Computed values

With DFT-r2SCAN, we obtain for Mn$_{2}$FeAlC [P4/mmm] a largest atomic magnetic moment of 2.82 Bohr magnetons, a magnetization of 0.00 T, an absolute DOS spin polarization at E$_{F}$ of 0.00 % and a magnetic energy difference ΔE = E$_{other}$ − E$_{FM}$ (lowest-energy other order) of -35 meV per magnetic atom. Calculations on PbTi$_{14}$Sn$_{4}$TcO$_{40}$ [P$\bar{1}$] with DFT-r2SCAN yield a largest atomic magnetic moment of 1.65 Bohr magnetons, a magnetization of 0.00 T and a magnetic energy difference ΔE = E$_{other}$ − E$_{FM}$ (lowest-energy other order) of -3 meV per magnetic atom. With DFT-r2SCAN, we obtain for CuIr2O6 [P321] a largest atomic magnetic moment of 0.81 Bohr magnetons, a magnetization of 0.30 T, an absolute DOS spin polarization at E$_{F}$ of 31 % and a magnetic energy difference ΔE = E$_{other}$ − E$_{FM}$ (lowest-energy other order) of -22 meV per magnetic atom. Calculations on Ho$_{6}$MnBi$_{2}$ [P$\bar{6}$2m] with DFT-r2SCAN (remark: 4f moments left out) yield a largest atomic magnetic moment of 3.72 Bohr magnetons, a magnetization of 0.05 T, an absolute DOS spin polarization at E$_{F}$ of 2 % and a magnetic energy difference ΔE = E$_{other}$ − E$_{FM}$ (lowest-energy other order) of 77 meV per magnetic atom. Calculations on Fe$_{2}$ReIn [Cmcm] with DFT-r2SCAN (remark: the magnetic order is undecided) yield a largest atomic magnetic moment of 2.88 Bohr magnetons, a magnetization of 1.00 T, an absolute DOS spin polarization at E$_{F}$ of 25 % and a magnetic energy difference ΔE = E$_{other}$ − E$_{FM}$ (lowest-energy other order) of 0.0 meV per magnetic atom. With DFT-r2SCAN, we obtain for Ti$_{4}$GaAs [P$\bar{6}$m2] a largest atomic magnetic moment of 0.48 Bohr magnetons, a magnetization of 0.00 T, an absolute DOS spin polarization at E$_{F}$ of 0.00 % and a magnetic energy difference ΔE = E$_{other}$ − E$_{FM}$ (lowest-energy other order) of -11 meV per magnetic atom. With DFT-r2SCAN, we obtain for ReFeIr$_{2}$ [P4/mmm] a largest atomic magnetic moment of 3.21 Bohr magnetons, a magnetization of 0.00 T, an absolute DOS spin polarization at E$_{F}$ of 0.00 % and a magnetic energy difference ΔE = E$_{other}$ − E$_{FM}$ (lowest-energy other order) of -16 meV per magnetic atom. With r2SCAN+U+rVV10, we obtain for Ca7MnTaW7O32 [P1] (remark: the magnetic order is undecided) a largest atomic magnetic moment of 3.43 Bohr magnetons. Calculations on KFe$_{10}$GaGe$_{2}$As$_{2}$ [Pm] with DFT-r2SCAN yield a largest atomic magnetic moment of 2.83 Bohr magnetons, a magnetization of 1.27 T, an absolute DOS spin polarization at E$_{F}$ of 24 % and a magnetic energy difference ΔE = E$_{other}$ − E$_{FM}$ (lowest-energy other order) of 25 meV per magnetic atom. Calculations on Co2Ni4Pt3 [C2/m] with DFT-r2SCAN yield a largest atomic magnetic moment of 2.10 Bohr magnetons, a magnetization of 0.88 T, an absolute DOS spin polarization at E$_{F}$ of 65 % and a magnetic energy difference ΔE = E$_{other}$ − E$_{FM}$ (lowest-energy other order) of 41 meV per magnetic atom. Calculations on Eu2NiN [Cmcm] with DFT-r2SCAN yield a largest atomic magnetic moment of 6.46 Bohr magnetons, a magnetization of 2.00 T and an absolute DOS spin polarization at E$_{F}$ of 89 %. With r2SCAN+U, we obtain for Al$_{3}$VO$_{6}$ [P2$_{1}$/m] a largest atomic magnetic moment of 1.48 Bohr magnetons, a magnetization of 0.00 T and a magnetic energy difference ΔE = E$_{other}$ − E$_{FM}$ (lowest-energy other order) of -15 meV per magnetic atom. With DFT-r2SCAN, we obtain for HfTiPbN [P$\bar{6}$m2] (remark: the magnetic order is undecided) a largest atomic magnetic moment of 0.26 Bohr magnetons, a magnetization of 0.00 T, an absolute DOS spin polarization at E$_{F}$ of 0.00 % and a magnetic energy difference ΔE = E$_{other}$ − E$_{FM}$ (lowest-energy other order) of -1 meV per magnetic atom. With DFT-r2SCAN, we obtain for Sm2Sc2SnSiO [C2/m] (remark: 4f moments left out) a largest atomic magnetic moment of 0.19 Bohr magnetons, a magnetization of 0.12 T, an absolute DOS spin polarization at E$_{F}$ of 0.00 % and a magnetic energy difference ΔE = E$_{other}$ − E$_{FM}$ (lowest-energy other order) of 5 meV per magnetic atom. With DFT-r2SCAN, we obtain for GdHf$_{3}$Ti$_{8}$O$_{23}$Cl [P1] (remark: the magnetic order is undecided) a largest atomic magnetic moment of 6.86 Bohr magnetons and a magnetization of 0.19 T. Calculations on CaScMg$_{7}$Sn [P4/nmm] with DFT-r2SCAN yield a largest atomic magnetic moment of 0.49 Bohr magnetons, a magnetization of 0.05 T, an absolute DOS spin polarization at E$_{F}$ of 7 % and a magnetic energy difference ΔE = E$_{other}$ − E$_{FM}$ (lowest-energy other order) of 32 meV per magnetic atom.